DFT results

With DD-PBE0 on HSE06 geometries, we obtain for B replacing Mg neighboring Na replacing Mg in magnesium oxide (MgO) (charge -1, spin 1/2, about Cs symmetry, nucleus: Na with 6 O at 2.17 to 2.23 Å and 1 B at 2.56 Å, part of the defect, 2.56 Å from the atom with the most spin) (remark: the isotropic part lacks core polarization) an isotropic ²³Na hyperfine coupling a of 7.92 MHz and an axial ²³Na hyperfine coupling b (A∥ = a + 2b) of 0.59 MHz.